When an atomically thin sheet of ordered Hf0.25Zr0.5Ti0.25S2 is calculated with DFT-PBEsol, the energy of mixing from Hf3TiS8 and Zr3TiS8 as such sheets is 0.099 meV/atom.